{"formula": "barium magnesium oxide (BaMgO2)", "sg": "P3121, No. 152", "xc": "rigid-ion Morse (force field)", "cell volume per atom [Å³/atom]": 17.4}
{"formula": "In2SbTe", "sg": "P4/mmm, No. 123", "xc": "DFT-r2SCAN", "ρ(300 K) [μΩ cm]": 21.5}
{"formula": "Ti4TaRh3 intermetallic", "sg": "P4/mmm, No. 123", "xc": "DFT-r2SCAN", "remark": "without LO-TO splitting", "top zone-centre optical mode [cm^-1]": 288}
{"formula": "ZrV3S5Te3", "sg": "P3m1, No. 156", "xc": "PBEsol+DMFT", "long-time d-shell moment in the paramagnet (maximum over sites) [μB]": 1.233, "maximum short-time (τ = 0) d-shell moment [μB]": 2.112, "quasiparticle mass enhancement factor m*/m_b": 2.115}
{"formula": "ordered Si0.5Sn0.25Ge0.25", "sg": "Cc, No. 9", "case": "under uniaxial strain of +2% in the [001] direction", "xc": "WC", "E(ε) − E(0) [meV atom⁻¹]": 3.394, "σ (uniaxial, tension positive) [GPa]": 2.345}
{"formula": "Li2InGaSe4", "sg": "I-42m", "xc": "DFT-PBEsol", "remark": "doubtful", "low-frequency dielectric constant": 9.3}
{"formula": "lanthanum arsenide (La4As)", "sg": "Pm-3m, No. 221", "xc": "LAK", "E_f [eV atom⁻¹]": -0.48}
{"formula": "ScCo2In", "sg": "Fm-3m", "xc": "DFT-r2SCAN", "remark": "without LO-TO splitting", "top zone-centre optical mode [cm^-1]": 266}
{"formula": "aluminum selenide", "sg": "P3m1, No. 156", "xc": "r²SCAN+D3(BJ)", "unit-cell parameter a [Å]": 3.743, "c [Å]": 9.394, "crystal density [g/cm3]": 4.239, "mean nearest-neighbour (NN) spacing [Å]": 2.407, "measured": "Al2Se3 (α): density = 3.91 g/cm³"}
{"formula": "Ag3Pt4Zn intermetallic", "sg": "I4/mmm, No. 139", "xc": "PET-OMAD-S (machine-learned potential)", "G_Hill [GPa]": 52.79, "Young's modulus E in the Hill approximation [GPa]": 144.4, "stiffness matrix element C11 [GPa]": 230.7, "stiffness matrix element C12 [GPa]": 170.5, "stiffness matrix element C13 [GPa]": 158.2, "stiffness matrix element C33 [GPa]": 210.6}
{"formula": "cesium rubidium iridium sulfide (CsRb2Ir3S6)", "sg": "Cm, No. 8", "case": "(001) plane strained biaxially by +2%, remaining dimensions unchanged", "xc": "optB86b-vdW", "calculated band gap E_g [eV]": 1.17}
{"formula": "LiSrCuCl6", "sg": "P312", "xc": "DFT-PBEsol", "remark": "doubtful: the gap is so narrow that the bands may be inverted", "reciprocal of the direction-averaged inverse hole effective mass [m_e]": 2.628}
{"formula": "cesium lithium zinc sulfide (CsLiZnS2)", "sg": "I-4m2, No. 119", "xc": "DFT-r2SCAN", "lowest optical phonon frequency at Γ (imaginary shown as negative) [cm^-1]": 63.55, "mean clamped-ion dielectric constant": 4.234, "long-wavelength index of refraction (isotropic average)": 2.058, "optical anisotropy Δn (n_e − n_o)": -0.124}
{"formula": "RbHI2", "sg": "I4/mcm, No. 140", "case": "in the unit cell of CsHI2", "xc": "DFT-PBEsol", "calculated band gap E_g [eV]": 3.59}
{"formula": "zirconium titanium niobium nitride (ZrTiNbN3)", "sg": "Imm2, No. 44", "xc": "PBEsol+DMFT", "long-time d-shell moment in the paramagnet (maximum over sites) [μB]": 0.108, "maximum short-time (τ = 0) d-shell moment [μB]": 1.605, "quasiparticle mass enhancement factor m*/m_b": 1.127}
{"formula": "Pb2Sn2SeTe3", "sg": "R-3m", "xc": "DFT (LDA)", "cell volume per atom [Å³/atom]": 30.0}
{"formula": "CeSH", "sg": "P63/mmc", "case": "on the lattice of CeSeH", "xc": "DFT-PBEsol", "electronic density of states near the Fermi level (within about 0.2 eV) [states/eV per atom]": 2.253, "degree of spin polarisation around E_F [%]": 96.97, "maximum local spin moment [μB]": 0.828}
{"formula": "cobalt zinc germanide (Co2Zn2Ge)", "sg": "P-3m1, No. 164", "xc": "DFT-HSE06", "cell volume per atom [Å³/atom]": 13.3}
{"formula": "calcium gold copper germanide (CaAuCuGe2)", "sg": "I-4m2, No. 119", "xc": "WC", "electronic density of states near the Fermi level (within about 0.2 eV) [states/eV per atom]": 0.312}
{"formula": "sodium strontium lanthanum sulfide (NaSr2LaS4)", "sg": "P2/m, No. 10", "xc": "DFT-HSE06", "remark": "without LO-TO splitting", "top zone-centre optical mode [cm^-1]": 276}
{"formula": "Mn2CoZn intermetallic", "sg": "P4mm, No. 99", "case": "+0.75% equibiaxial strain in (100)", "xc": "DFT-r2SCAN", "c [Å]": 6.064, "crystal density [g/cm3]": 7.175, "mean nearest-neighbour (NN) spacing [Å]": 2.532, "shortest Co–neighbor distance in the first coordination shell [Å]": 2.462, "maximum first-shell bond length around cobalt [Å]": 3.040, "ε_⊥ (normal to the (100) plane) [%]": -0.820}
{"formula": "spinel germanium nitride", "case": "under uniaxial strain of -1% in the [001] direction", "xc": "DFT-HSE06", "calculated band gap E_g [eV]": 3.39}
{"formula": "ScRbGeCl6", "sg": "P312, No. 149", "case": "-1.5% equibiaxial strain in (10-10)", "xc": "DSH", "calculated E_g (direct) [eV]": 6.300}
{"formula": "germanium disulfide", "sg": "P3121, No. 152", "xc": "CHGNet 0.3.0 (machine-learned potential)", "remark": "without LO-TO splitting", "top zone-centre optical mode [cm^-1]": 334}